## individual Ti atom on the (110) surface of Cu
transition-state theory on RPBE with r2SCAN+rVV10's prefactor results
remark: the same calculation in r2SCAN+rVV10 missed its lab check on barriers; the adatom is metastable, as it's lower once it enters or rearranges the surface
adatom hop rate per path along the second-easiest diffusion direction at 25 °C: 7.9e-13 s⁻¹
adatom hop rate per path along the second-easiest diffusion direction at 100 °C: 7.5e-08 s⁻¹
adatom hop rate per path along the second-easiest diffusion direction at 250 °C: 0.036 s⁻¹
adatom hop rate per path along the second-easiest diffusion direction at 400 °C: 51 s⁻¹

## individual Ni adatom on the (2×1) reconstruction of Si(100) with all dimer atoms singly H-terminated
transition-state theory on r2SCAN+rVV10 results
remark: this method missed its lab check on barriers; the search for paths was incomplete; the adatom is metastable, as it's lower once it enters or rearranges the surface; it lies within the top layers, so is no ordinary adatom
adatom hop rate per path along the second-easiest diffusion direction at 25 °C: 1.4e-15 s⁻¹
adatom hop rate per path along the second-easiest diffusion direction at 100 °C: 5e-10 s⁻¹
adatom hop rate per path along the second-easiest diffusion direction at 250 °C: 0.0011 s⁻¹
adatom hop rate per path along the second-easiest diffusion direction at 400 °C: 3.6 s⁻¹

## individual Ir atom on the (211) surface of Mo
transition-state theory on RPBE with r2SCAN+rVV10's prefactor results
remark: the same calculation in r2SCAN+rVV10 missed its lab check on barriers
adatom hop rate per path along the second-easiest diffusion direction at 25 °C: 3.1e-12 s⁻¹
adatom hop rate per path along the second-easiest diffusion direction at 100 °C: 1.7e-07 s⁻¹
adatom hop rate per path along the second-easiest diffusion direction at 250 °C: 0.043 s⁻¹
adatom hop rate per path along the second-easiest diffusion direction at 400 °C: 42 s⁻¹

## adsorbed Ag monomer on the clean (001) surface of beta-Mo2N
transition-state theory on rev-vdW-DF2 results
remark: the same calculation in r2SCAN+rVV10 missed its lab check on barriers
adatom hop rate per path along the second-easiest diffusion direction at 25 °C: 0.0062 s⁻¹
adatom hop rate per path along the second-easiest diffusion direction at 100 °C: 6.4 s⁻¹
adatom hop rate per path along the second-easiest diffusion direction at 250 °C: 18000 s⁻¹
adatom hop rate per path along the second-easiest diffusion direction at 400 °C: 1.4e+06 s⁻¹

## single Rh atom adsorbed on Rh(110)
transition-state theory on PBEsol results
remark: the same calculation in r2SCAN+rVV10 missed its lab check on barriers; functionals disagree on its spin
adatom hop rate per path along the second-easiest diffusion direction at 25 °C: 2.2e-16 s⁻¹
adatom hop rate per path along the second-easiest diffusion direction at 100 °C: 8.6e-11 s⁻¹
adatom hop rate per path along the second-easiest diffusion direction at 250 °C: 0.00021 s⁻¹
adatom hop rate per path along the second-easiest diffusion direction at 400 °C: 0.71 s⁻¹

## individual Ru atom on the (100) surface of W
transition-state theory on PBEsol with r2SCAN+rVV10's prefactor results
remark: the same calculation in r2SCAN+rVV10 missed its lab check on barriers
adatom hop rate per path along the second-easiest diffusion direction at 25 °C: 2.1e-17 s⁻¹
adatom hop rate per path along the second-easiest diffusion direction at 100 °C: 1.5e-11 s⁻¹
adatom hop rate per path along the second-easiest diffusion direction at 250 °C: 6.6e-05 s⁻¹
adatom hop rate per path along the second-easiest diffusion direction at 400 °C: 0.32 s⁻¹

## Co adatom on bare GaN(10-10)
transition-state theory on PBEsol with r2SCAN+rVV10's prefactor results
remark: the same calculation in r2SCAN+rVV10 missed its lab check on barriers; assumes that the spin changes freely along the path; functionals disagree on its spin
adatom hop rate per path along the second-easiest diffusion direction at 25 °C: 3.1e-15 s⁻¹
adatom hop rate per path along the second-easiest diffusion direction at 100 °C: 9.1e-10 s⁻¹
adatom hop rate per path along the second-easiest diffusion direction at 250 °C: 0.0016 s⁻¹
adatom hop rate per path along the second-easiest diffusion direction at 400 °C: 4.4 s⁻¹

## isolated Rh adatom on the clean (001) surface of tetragonal β-Mo2N-type W2N
transition-state theory on rev-vdW-DF2 results
remark: the same calculation in r2SCAN+rVV10 missed its lab check on barriers; the surface is metastable, as it has a lower form
adatom hop rate per path along the second-easiest diffusion direction at 25 °C: 6e-10 s⁻¹
adatom hop rate per path along the second-easiest diffusion direction at 100 °C: 1.1e-05 s⁻¹
adatom hop rate per path along the second-easiest diffusion direction at 250 °C: 0.82 s⁻¹
adatom hop rate per path along the second-easiest diffusion direction at 400 °C: 410 s⁻¹